Calculated properties

Tb3WB7 (Cmcm, orthorhombic) was studied in DFT-r2SCAN, where its Drude plasma energy ħΩ_p equals 1.44 eV, its rms Fermi velocity ⟨v_F²⟩^(1/2) equals 2.87 ×10⁵ m/s, its ρ·λ equals 76.9 ×10⁻¹⁶ Ω m², its smallest intraband plasma frequency equals 1.30 eV, its maximum plasma frequency equals 1.64 eV and its ρ_0λ along the best axis equals 65.0 ×10⁻¹⁶ Ω m².